Computed values

Co on the Mo site at the tetragonal MoSi₂(110)/Si-terminated 3C-SiC(111) coincidence interface, one solute per 0.71 nm² of interface, lattice-matched at 4:9 surface cells with a 0.1° twist, mismatch strain of -2% and -2.3% taken up by SiC / r2SCAN (remark: not checked against measurements; an idealized interface, with no sites tried inside the SiC; includes a transfer of charge that parted faces wouldn't have) / segregation energy at the SiC fracture surface relative to substitutional solute in bulk MoSi₂ (negative if favourable): 0.09 eV
monoclinic HfO2 (P21/c), W on Hf's site next to interstitial H, net spin 2 μB at charge +1 and 1 μB at charge 0, in a metastable form at charge +1 / DD-r2SCAN (remark: one vibration describes it poorly; the host also self-traps holes; such values missed their lab check) / emission FWHM at 0 K for hole capture in charge state 0: 0.52 eV
lone germanium adatom on monolayer MoSe₂ / transition-state theory on rev-vdW-DF2 with r2SCAN+rVV10's prefactor (remark: the same calculation in r2SCAN+rVV10 missed its lab check on barriers; the program warned about an electronic state; assumes that the spin changes freely along the path; functionals disagree on its spin; only a scale, as the barrier is under 3 kT) / site-to-site jump frequency per path along the easiest direction at 400 °C: 3e+10 s⁻¹
reaction Ni(acac)2* + H* → Ni(acac)* + Hacac* on Ni/Si-terminated NiSi(010) (axes b < a < c), Hacac: acetylacetone (enol), acac: acetylacetonate / harmonic transition-state theory on r2SCAN+rVV10//rev-vdW-DF2 (remark: the same calculation in rev-vdW-DF2 missed its lab check on barriers; the surface itself rearranges; a lower minimum lies just before the saddle; only an estimate, as no saddle converged) / log10 of the forward rate coefficient in s⁻¹ per surface site at 200 °C, for unit coverages of the reactants: -0.7 / log10 of the forward rate coefficient in s⁻¹ per surface site at 300 °C, for unit coverages of the reactants: 1.6 / log10 of the forward rate coefficient in s⁻¹ per surface site at 400 °C, for unit coverages of the reactants: 3.3
Ru at the Σ7 (321)[-111] symmetric tilt grain boundary in fcc Cu, one solute atom per 0.96 nm² / r2SCAN (remark: not checked against measurements) / E_seg^FS (substitutional site in bulk Cu → most stable site on either fracture surface, negative = bound): -0.04 eV
MgO, Na(Mg)–Li(Mg) complex, charge 0, spin 1, about C2v symmetry, nucleus: Li with 4 O at 1.96 to 2.11 Å, part of the defect, 2.4 Å from the atom with the most spin / PBEsol on HSE06 geometries (remark: HSE06, which gave the structure, may spread the hole too far) / ⁷Li Fermi contact coupling A_iso: -1.77 MHz / ⁷Li dipolar hyperfine coupling T (A∥ = a_iso + 2T): -0.32 MHz / CQ(⁷Li): -0.07 MHz / N↑ − N↓ in the atom's Voronoi cell: 0.001 electrons
bixbyite In2O3 (Ia-3), Ag on In's site, in its lowest form at each charge / r2SCAN (remark: not checked against measurements) / E(0/−1) - E_VBM: 1.46 eV / pressure dependence of the (0/-1) level above EV, d(ET − EV)/dP: 17 meV/GPa / rate of change with pressure of EC − ET for the (0/-1) level: 17 meV/GPa
amorphous Al₂O₃ sandwiched between W(110) electrodes with 6.2 additional O atoms/nm², Al atom (bonded to 5 O at 1.81 to 1.94 Å; 2.3 Å from the defect's centre; 3.4 Å into the amorphous Al2O3 from the electrode's outer plane) at an O vacancy (3.8 Å into the amorphous Al2O3 from the electrode's outer plane) in a stack / LAK ΔSCF on r2SCAN geometries (remark: atoms' shifts narrowly missed their lab check; one small model of the interface; the stack has a lower, rebuilt form; includes a wider rearrangement of the stack; a lower structure may be missing; a final state screened by an electron from the metal, up to 1 eV under the poorly screened one; the frozen core made Al's shifts 12% off in test molecules) / XPS binding-energy shift of Al 2p from the same atom's defect-free value: 0.45 eV
a single W adatom on Ru(0001) with Au in a quarter of its top layer / transition-state theory on RPBE with r2SCAN+rVV10's prefactor (remark: not checked against measurements; the added element's arrangement is assumed; the prefactor is assumed, and may be tenfold off) / single-path rate of place exchange between adatom and surface atom at 25 °C: 2.8e-20 s⁻¹ / single-path rate of place exchange between adatom and surface atom at 100 °C: 7.3e-14 s⁻¹ / single-path rate of place exchange between adatom and surface atom at 250 °C: 1.5e-06 s⁻¹ / single-path rate of place exchange between adatom and surface atom at 400 °C: 0.017 s⁻¹
amorphous indium gallium zinc oxide with an atomic ratio of In:Ga:Zn = 3:1:1, O atom (of those within 4 Å) whose 1s level changes most at an O vacancy holding one H (charge -1; with two electrons trapped on metals) / r2SCAN (remark: such values missed their lab check; a learned potential made the glass; most sites may ionize in a larger cell; some sites aren't minima in HSE06; some sites include a lasting rearrangement of the glass; most sites are probably less stable than at charge +1) / average absolute ¹⁷O quadrupole coupling constant C_Q for 30 sites: 3.61 MHz / 30-site minimum of the magnitude of C_Q = eQV_zz/h for O-17: 1.15 MHz / largest absolute ¹⁷O quadrupole coupling constant C_Q among 30 sites: 5.54 MHz / 1σ spread in the magnitude of C_Q(¹⁷O) across 30 sites: 1.28 MHz / 3-site mean of the magnitude of C_Q = eQV_zz/h for O-17 bound to 2 In and 1 Ga: 3.97 MHz / 3-site mean of the magnitude of C_Q = eQV_zz/h for O-17 bound to 2 In and 1 Zn: 5.26 MHz
amorphous indium-zinc oxide (1:3 In:Zn), In atom (bonded to 5 O; to 6 O without the defect; 2.66 Å from the defect) at interstitial H (charge -1; as a hydroxyl; nearest metals Zn at 2.5 Å, In at 2.5 Å, Zn at 2.6 Å, In at 2.7 Å and Zn at 2.7 Å) / LAK on r2SCAN geometries (remark: such values missed their lab check, which had only other elements; a learned potential made the glass; it may ionize in a larger cell; metals trap two of the electrons, and in HSE06 such forms are almost never as stable as charge +1) / C_Q (e²qQ/h) of ¹¹⁵In: -271 MHz
Co(CO)₃(NO)* → Co(CO)₂(NO)* + CO* step on Si-terminated CoSi₂(111) already holding 3.6 CO* per nm², periodic surface cell of 1.12 square nanometres / rev-vdW-DF2 (remark: this method missed its lab check on clean surfaces' barriers; any barrier to entering the layer is left out) / apparent activation energy relative to the gas-phase reactant: -0.07 eV
cubic diamond (C), Cᵢ–Sn(C) complex, charge +1, Cs symmetry, further mode above the host's phonon bands: the 2nd highest of 4 calculated, largest on a C with 4 C as neighbours / r2SCAN (remark: the defect has a further local mode, which wasn't calculated) / harmonic vibrational wavenumber: 1446 cm-1
amorphous indium-gallium oxide (1:1 In:Ga), In atom (with a share of the trapped electrons; neighbours O at 2.18, 2.22, 2.31, 2.40 and 2.51 Å; nearest metal Ga at 2.86 Å; 1.98 Å from the defect) at an O vacancy with one H 2.1 Å away (charge -1; as H on metal; the missing O was bonded to 2 In and 1 Ga; the metals nearest to the vacant site are Ga at 1.6 Å, In at 2.0 Å, In at 2.2 Å, In at 3.7 Å and Ga at 3.7 Å) / r2SCAN (remark: such values missed their lab check, which had only other elements; a learned potential made the glass; it may ionize in a larger cell; metals trap two of the electrons, and in HSE06 such forms are almost never as stable as charge +1) / C_Q (e²qQ/h) of ¹¹⁵In: 295 MHz / quadrupole asymmetry parameter η: 0.24
ligand exchange [Ge(OH)₆]²⁻ + C₃H₆O₃ → [Ge(C₃H₄O₃)(OH)₄]²⁻ + 2 H₂O in water, ligand, in any protonation state: L-lactate / ωB97M-V/C-PCM//B3LYP-D4 with no outer waters (remark: not checked against measurements, and ωB97M-V/SMD's mean absolute error on binding constants is 9.3 log units) / log_10 K (25 °C): 16.7
bare tetragonal SrTiO3(001), TiO2-ended, ordered monolayer of the amine C6H7N (R-NH2 → RNH2*, R = phenyl), coverage 4.95 molecules nm⁻², 3 per surface cell / rev-vdW-DF2 (remark: this kind of calculation missed its lab check; such changes were mostly too negative; not every molecule is bonded to the surface) / change in work function after coating, taken as the vacuum-level step with band bending neglected: -1.48 eV